DFT results

Formula	System	Theory	Frequency of the lowest Γ-point optical mode (negative values denote imaginary frequencies) [1/cm]
Heusler ZrRu₂Sn	+1% biaxial strain in the (001) plane, other dimensions held	HSE06 hybrid DFT	181.3
beta-As₂Te₃	-0.8% biaxial strain in the (0001) plane	rVV10	-33.71